Computed values

| Crystal | Space group | Case | Functional | Remark | Result |
|---|---|---|---|---|---|
| ordered Sr0.5Ca0.5Te0.5Se0.5 | R3m | free holes | r2SCAN with spin–orbit coupling | - | Seebeck coefficient at 300 K (doping 1e+18 per cm³) 398 μV/K; Seebeck coefficient at 300 K (doping 1e+19 per cm³) 210 μV/K; Seebeck coefficient at 300 K (doping 1e+20 per cm³) 81 μV/K; Seebeck coefficient at 300 K (doping 1e+21 per cm³) 32 μV/K |
| ZrNbP | Pnma | - | r²SCAN | - | resistivity rise at 300 K 0.39 % per K; resistivity at 77 K 3.8 μΩ cm; resistivity of 8nm wire along best of three axes at 300 K 55 μΩ cm; current weighted mean free path at 300 K 6.0 nm; Drude lifetime at 300 K 13 fs; electronic thermal conductivity by Wiedemann Franz at 300 K 20 W/(m K) |
| Y3CuSiS7 | P63 | - | r²SCAN | - | refractive indices for light polarised (across c) 2.635; refractive indices for light polarised (along c) 2.575 |
| calcium bromapatite (Ca5(PO4)3Br) | - | - | r²SCAN | without LO-TO splitting | highest zone-center phonon 1141 cm-1 |
| scheelite-type BaWO4 | I41/a | n-type carriers | r2SCAN with spin–orbit coupling | - | highest power factor over relaxation time (300 K) 17 ×10¹⁰ W/(m K² s); highest power factor over relaxation time (600 K) 24 ×10¹⁰ W/(m K² s); highest power factor over relaxation time (900 K) 23 ×10¹⁰ W/(m K² s) |
| Na3OsH7 | P42/mnm | - | r²SCAN | without LO-TO splitting | highest zone-center phonon 2188 cm-1 |
| Sr2LaIrO6 | R-3 | - | r²SCAN | - | mean on site force constant (Sr) 86 N/m; mean on site force constant (La) 198 N/m; mean on site force constant (Ir) 662 N/m; mean on site force constant (O) 146 N/m |
| HfPdSi | Pnma | free holes | r2SCAN with spin–orbit coupling | The undoped crystal's own electrons and holes change the coefficient by 10 μV/K or more up to 10²⁰ per cm³ at 300 K, up to 10²¹ at 600 K and up to 10²¹ at 900 K, and the second set's often at heavier doping and lower temperature too. Those values, of which some even have their sign reversed, hang on the overlap, and on giving electrons and holes the same relaxation time. HSE06 gives these bands no gap | Seebeck coefficient at 600 K (doping 1e+18 per cm³) -4 μV/K; Seebeck coefficient at 600 K (doping 1e+19 per cm³) -2 μV/K; Seebeck coefficient at 600 K (doping 1e+20 per cm³) 14 μV/K; Seebeck coefficient at 600 K (doping 1e+21 per cm³) 67 μV/K |
| SrCu4TiO(PO4)4 | P4212 | - | r2SCAN and HSE06 | - | static dielectric constant 9.6 |
| ZnRh2Se4 | Fd-3m | - | r²SCAN | - | mean phonon frequency (Zn) 136 cm-1; mean phonon frequency (Rh) 193 cm-1; mean phonon frequency (Se) 182 cm-1 |
| AuP | Imma | - | r²SCAN | - | Frohlich coupling (hole) 0.037; Frohlich coupling (electron) 0.032 |
| MgFeCrO4 | P4122 | - | r2SCAN+U | - | vibrational free energy (50 K) 75 meV/atom; vibrational free energy (100 K) 74 meV/atom; vibrational free energy (200 K) 69 meV/atom; vibrational free energy (298 K) 58 meV/atom; vibrational free energy (600 K) -13 meV/atom; vibrational free energy (1000 K) -160 meV/atom |